DFT results

According to r2SCAN+U, GaCrTeO6 (space group P42nm) (evaluated at temperature T = 300 K) has a lattice component of thermal conductivity (κl) of 27 W m-1 K-1, a lattice contribution to thermal conductivity in the isotopically pure limit of 28 W m-1 K-1, a phonon thermal conductivity κph in grains of size 100 nm of 13 W m-1 K-1, a lattice thermal diffusivity of 9.6 mm²/s, a volumetric specific heat at constant volume of 2.82 MJ/(m³ K) and an anharmonic phonon linewidth as a percentage of phonon frequency (weighted by heat capacity) of 0.77.
At the r2SCAN+U level, Y2NiTiO6 (space group P21/c) (evaluated at temperature T = 600 K) shows a lattice thermal conductivity κL in the a direction of 2.9 W m-1 K-1, a κ_lat (b axis) of 2.8 W m-1 K-1 and a c-axis phonon thermal conductivity kph of 2.8 W m-1 K-1.